First-principles data

1. CdCN<sub>2</sub> (#166): HSE06 hybrid DFT minimum optical phonon frequency ω<sub>min</sub> at the Γ point (imaginary modes negative) 184.3 1/cm
2. ZnCu<sub>2</sub>SiS<sub>4</sub> (#31), +1.5% uniaxial strain along [001]: DFT (PBEsol) static ε<sub>r</sub> 9.7